DFT results

r2SCAN meta-GGA run on amorphous InGaZnO₄ (a-InGaZnO₄), Zn atom (bonded to 4 O; 3.52 Å from the defect) at an O vacancy holding one H (charge -1; as H on metal; the missing O was bonded to 2 Ga and 2 Zn; nearest metals Zn at 2.0 Å, Ga at 2.0 Å, Zn at 2.0 Å, Ga at 2.4 Å and Zn at 3.3 Å) (remark: such values missed their lab check; a learned potential made the glass; metals trap two of the electrons, and in HSE06 such forms are almost never as stable as charge +1) finished: nuclear quadrupole coupling constant C_Q of ⁶⁷Zn = -11.6 MHz, EFG asymmetry parameter η = 0.72